Calculated properties

r2SCAN+rVV10 gives MoF₆ on Si₀.₅Ge₀.₅(100)-(2×1):Cl, one Cl on every dimer atom (molecularly adsorbed at 0.82 per nm²) (remark: the gap nearly closes, so it's sensitive to the cell and method; one random arrangement of the alloy) a net charge of the adsorbed species by Bader partitioning of -0.06 e and an adsorption-induced vacuum level shift of 0.01 eV.